{"formula": "VW3N4 (vanadium tungsten nitride)", "sg": "Imm2", "case": "(100) surface plane, 7.1 Å film", "xc": "DFT-PBEsol", "theoretical band gap [eV]": 0.00}
{"formula": "Cu3VSTe3", "sg": "R3m", "xc": "TASK", "theoretical band gap [eV]": 0.79}
{"formula": "aragonite calcium carbonate", "xc": "DFT-PBEsol", "theoretical band gap [eV]": 4.14}
{"formula": "Mn-Au-Cu compound MnAu8Cu2", "sg": "C2/m", "case": "(110) surface plane, 7.7 Å film", "xc": "DFT-HSE06", "theoretical band gap [eV]": 0.00}
{"formula": "Sc3CuO (scandium copper oxide)", "sg": "Cmcm", "case": "(110) surface plane, 6.3 Å film", "xc": "HISS", "theoretical band gap [eV]": 0.00}
{"formula": "LuSbI6", "sg": "C2", "xc": "optB88-vdW", "theoretical band gap [eV]": 2.48}
{"formula": "FePt5", "sg": "P-62m", "case": "(10-10) surface, 12.4 Å film", "xc": "HSE03", "theoretical band gap [eV]": 0.00}
{"formula": "K2CdSnS4 (potassium cadmium tin sulfide)", "sg": "I-42m", "case": "(001) surface plane, 13.4 Å film", "xc": "DFT-HSE06", "theoretical band gap [eV]": 1.14, "observed": "bulk K2CdSnS4 (monoclinic): band gap = 2.2 eV"}